## CdI2, 2D sheet, +1.6% biaxial strain in its plane
MS2 results
energy relative to the unstrained cell: 2.746 meV/atom
mean in-plane stress, positive in tension: 0.544 N/m

## Zn2In2O5 [#194], +2% biaxial strain in the (0001) plane
MACE-MPA-0 (machine-learned potential) results
energy relative to the unstrained cell: 8.786 meV/atom
mean in-plane stress, positive in tension: 4.983 GPa

## Ga3AlP3As [Amm2], -1.2% uniaxial strain along [100]
PET-OMAD-S+D3(BJ) (machine-learned potential) results
energy relative to the unstrained cell: 1.084 meV/atom
uniaxial stress, positive in tension: -1.423 GPa

## Ir2Se3 [#60], +1.5% biaxial strain in the (001) plane
PBEsol results
energy relative to the unstrained cell: 6.059 meV/atom
mean in-plane stress, positive in tension: 3.772 GPa

## Ba2HfO4 [I4/mmm], -3% uniaxial strain along [001]
PBE results
energy relative to the unstrained cell: 8.071 meV/atom
uniaxial stress, positive in tension: -5.195 GPa

## Sc2AlGaO6 [#8], +1.2% biaxial strain in the (010) plane
PET-OMat-S (machine-learned potential) results
energy relative to the unstrained cell: 3.549 meV/atom
mean in-plane stress, positive in tension: 4.094 GPa

## cubic BaZrO3 [Pm-3m], +2.4% uniaxial strain along [001], other dimensions held
MACE-MPA-0 (machine-learned potential) results
energy relative to the unstrained cell: 7.247 meV/atom
uniaxial stress, positive in tension: 6.007 GPa

## ScInN2 [#12], +1% biaxial strain in the (001) plane, other dimensions held
LDA results
energy relative to the unstrained cell: 3.497 meV/atom
mean in-plane stress, positive in tension: 4.658 GPa

## ZrPtS2Se2 [#12], +1% biaxial strain in the (100) plane, other dimensions held
PBE+D3(BJ) results
energy relative to the unstrained cell: 1.508 meV/atom
mean in-plane stress, positive in tension: 1.339 GPa

## Ba2NbZrO6 [#123], +6.75% shear strain between [110] and [001]
PET-MAD-S 1.6 (machine-learned potential) results
energy relative to the unstrained cell: 17.71 meV/atom
shear stress: 5.795 GPa

## Cs2LaYZn2Te6 [C2/m], -1% uniaxial strain along [001]
PET-OMat-S (machine-learned potential) results
energy relative to the unstrained cell: 0.572 meV/atom
uniaxial stress, positive in tension: -0.471 GPa

## LuF3 [#164], +4.5% shear strain between [1-100] and [11-20]
PET-MAD-S 1.6 (machine-learned potential) results
energy relative to the unstrained cell: 4.880 meV/atom
shear stress: 2.571 GPa

## HfSnSe2S2, sheet, -1.6% uniaxial strain in its plane, at right angles to a shortest lattice vector
PET-OMat-S+D3(BJ) (machine-learned potential) results
energy relative to the unstrained cell: 1.781 meV/atom
uniaxial stress, positive in tension: -0.897 N/m

## w-BN [#186], +3% biaxial strain in the (0001) plane
PBE results
energy relative to the unstrained cell: 32.31 meV/atom
mean in-plane stress, positive in tension: 27.30 GPa

## HfZrO4, 2D sheet, +2% uniaxial strain in its plane, at right angles to a shortest lattice vector
PET-MAD-S 1.6 (machine-learned potential) results
energy relative to the unstrained cell: 5.893 meV/atom
uniaxial stress, positive in tension: 3.057 N/m

## Pb6SSe3Te2 [#6], +3% uniaxial strain along [001]
GFN1-xTB (tight binding) results
energy relative to the unstrained cell: 0.507 meV/atom
uniaxial stress, positive in tension: 0.281 GPa